{"formula": "rhombohedral WMo₃", "sg": "R3̄m, no. 166", "case": "neutral molybdenum antisite on the tungsten site, calculated in a cell of 32 atoms", "xc": "DFT (r2SCAN)", "near-Fermi-level density of states (DOS, window half-width ≈ 0.4 eV) [states/eV per atom]": 0.556}
{"formula": "orthorhombic B₄N₃As", "sg": "Pmm2, no. 25", "case": "germanium at the boron position (next to 4 N), x_Ge = 6.25%", "xc": "DFT (r2SCAN)", "remark": "doubtful", "near-Fermi-level density of states (DOS, window half-width ≈ 0.4 eV) [states/eV per atom]": 0.068}